Simulation summary

Compound  Case  Theory  Remark  Result
amorphous indium gallium zinc oxide with an atomic ratio of In:Ga:Zn = 5:1:6  O atom (bonded to 3 In and 1 Zn; 2.61 Å from the defect) at an O vacancy holding one H (charge +1; as H on metal; the missing O was bonded to 2 In and 2 Zn; nearest metals Zn at 2.0 Å, In at 2.3 Å, Zn at 2.4 Å, In at 2.5 Å and Zn at 2.9 Å)  HSE06 on r²SCAN geometries  such values missed their lab check; a learned potential made the glass; the sign means little, as η is near 1  quadrupole coupling C_Q of ¹⁷O -1.68 MHz
P(CH3)3 adsorbed on Cu(111)  -  RPBE//rev-vdW-DF2  the same calculation in rev-vdW-DF2 missed its lab check on binding energies  harmonic free energy of adsorption at 10 Pa (200 °C) 0.77 eV; harmonic free energy of adsorption at 10 Pa (300 °C) 1.01 eV; harmonic free energy of adsorption at 10 Pa (400 °C) 1.26 eV